formula & case & method & result \\
\hline
gas-phase oxidative addition Rh(C$_2$H$_4$)$_2$(acac) + CH$_3$CH$_2$I ⟶ Rh(C$_2$H$_4$)$_2$(C$_2$H$_5$)I(acac) & acac: acetylacetonate & ωB97X-D3(BJ) & q(Rh) (Hirshfeld, reactant 1) 0.36 e; second reactant's reacting C–I bond length 2.13 Å; C–I Mayer bond order in the second reactant (reacting bond) 1.03; Hirshfeld partial charge on C at the reaction site of the second reactant -0.08 e \\
homogeneous gas reaction in which RhCl(CO)$_2$ oxidatively adds PH$_3$ to afford RhH(PH$_2$)Cl(CO)$_2$ & - & ωB97X-D3(BJ) & q(Rh) (Hirshfeld, reactant 1) 0.27 e; second reactant's reacting P–H bond length 1.42 Å; P–H Mayer bond order in the second reactant (reacting bond) 0.98; Hirshfeld charge of the phosphorus atom in the second reactant 0.02 e \\
homogeneous gas reaction in which RhH(CO)$_3$ oxidatively adds Cl$_2$ to afford RhHCl$_2$(CO)$_3$ & - & ωB97X-D3(BJ) & q(Rh) (Hirshfeld, reactant 1) 0.07 e; reacting Cl–Cl bond distance in reactant 2 1.98 Å; Mayer bond order of the reacting Cl–Cl bond in the second reactant 1.10; Hirshfeld partial charge on Cl at the reaction site of the second reactant 0 e \\
the gas-phase oxidative addition RhCp(CO) + H2S → RhHCp(SH)(CO) & - & ωB97X-D3(BJ) & q(Rh) (Hirshfeld, reactant 1) 0.22 e; second reactant's reacting S–H bond length 1.34 Å; S–H Mayer bond order in the second reactant (reacting bond) 0.99; Hirshfeld charge of the sulfur atom in the second reactant -0.13 e \\